Computed values

6-layer WSe₂ film with stacking AbA BcB AbA CaC AbA BcB, lettered from the bottom, sites lettered from the bottom, anions in capitals by HSE06 on r2SCAN+rVV10 geometries (remark: not checked against measurements) -> layer-resolved CBM weight (layer 5, numbered bottom to top) 20 %, layer-resolved CBM weight (layer 6, numbered bottom to top) 5 %
a 6-layer stack of MoS2 in AbA CaC AbA BcB CaC AbA stacking, sites lettered from the bottom, anions in capitals by HSE06 on r2SCAN+rVV10 geometries (remark: not checked against measurements) -> layer-resolved CBM weight (layer 5, numbered bottom to top) 0.00 %, layer-resolved CBM weight (layer 6, numbered bottom to top) 0.00 %